[rev-vdW-DF2//r2SCAN+rVV10] initially clean a-HfO₂ with substitutional S_O at an areal density of 10.0 nm⁻², reaction O(surface) + H2S(g) → S(surface) + H2O(g), A = 1.20 nm² per surface cell (remark: not checked against measurements; a rebuilt layer, which a real surface needn't reach; one patch of a glass that a learned potential made; the slab may be too thin): mean reaction energy (from zero up to this coverage) = 0.51 eV, mean reaction energy (from 7.5 per nm² up to this coverage) = 0.86 eV
[r2SCAN+rVV10] initially bare Al(110), after adsorbing 6.7 Br per nm², reaction HBr(g) → Br(surface) + 1/2 H2(g), 0.90 nm² cell (remark: this method missed its lab check): mean reaction energy (from zero up to this coverage) = -1.63 eV
[rev-vdW-DF2//r2SCAN+rVV10] structurally rearranged OH-functionalized amorphous SiO₂ surface following OH-to-F ligand exchange at 2.8 nm⁻², reaction OH(surface) + HF(g) → F(surface) + H2O(g), A = 1.45 nm² per surface cell (remark: not checked against measurements; one patch of a glass that a learned potential made): mean reaction energy (from zero up to this coverage) = -0.32 eV, mean reaction energy (from 1.4 per nm² up to this coverage) = -0.30 eV
[rev-vdW-DF2//r2SCAN+rVV10] initially bare Rh(100), after adsorbing 7.0 O per nm², reaction O(g) → O(surface), 1.15 nm² cell (remark: r2SCAN+rVV10 missed its lab check): mean reaction energy (from zero up to this coverage) = -5.14 eV